Formula, Symmetry, Functional, Result
orthorhombic LiTl2CuS2, "Ibam, orthorhombic", HSE06, calculated minimum direct energy gap 1.39 eV; calculated E_gap with SO coupling 0.85 eV; calculated minimum direct band gap with spin-orbit coupling 1.30 eV
RbK2P, Fm-3m, HSE06, calculated minimum direct energy gap 1.85 eV; calculated E_gap with SO coupling 1.80 eV